Computed values

Crystal & Method & E$_v$(Cu$_2$CdSnS$_4$) - E$_v$(CaF$_2$) [eV] & E$_c$(Cu$_2$CdSnS$_4$) - E$_c$(CaF$_2$) [eV] \\
\hline
I-42m Cu2CdSnS4(001) on Fm-3m CaF2(110) & r2SCAN+rVV10 with HSE06 band edges & 4.38 & -4.04 \\